According to WC, Ba2Mg5Ag5 (Pmmm, orthorhombic) has a mean atomic volume of 24 Å³ per atom.
At the DFT-r2SCAN level, Sc4TiIr5 (P4/mmm, tetragonal) shows a mean atomic volume of 16 Å³ per atom.
According to DFT-PBEsol, Hf5Se8 (C2/m, monoclinic) has a mean atomic volume of 23 Å³ per atom.
At the PET-OMat-S (machine-learned potential) level, Mo4CoGaSe2S6 (R3m, rhombohedral) shows a mean atomic volume of 18 Å³ per atom.
At the PET-OMAD-S (machine-learned potential) level, ordered In0.5Al0.5N (Pna21, orthorhombic) shows a mean atomic volume of 13 Å³ per atom.
According to DFT-r2SCAN, PdPtGe (P3m1, trigonal) has a mean atomic volume of 16 Å³ per atom.
According to DFT-r2SCAN, CaPd2SiP (I4mm, tetragonal) has a mean atomic volume of 17 Å³ per atom.
According to DFT-PBEsol, ordered Ba0.75Ca0.25Te0.75Se0.25 (Amm2, orthorhombic) has a mean atomic volume of 38 Å³ per atom.
At the PET-OMat-S (machine-learned potential) level, SrIn2Bi (Pmmn, orthorhombic) shows a mean atomic volume of 33 Å³ per atom.
According to DFT-r2SCAN, ordered In0.25Al0.25Ga0.5P0.75Sb0.25 (Pm, monoclinic) has a mean atomic volume of 24 Å³ per atom.
According to DFT-r2SCAN, BaMgAg (I4/mmm, tetragonal) has a mean atomic volume of 32 Å³ per atom.
At the DFT-HSE06 level, Cs2SCl4Br2 (I4/mmm, tetragonal) shows a mean atomic volume of 33 Å³ per atom.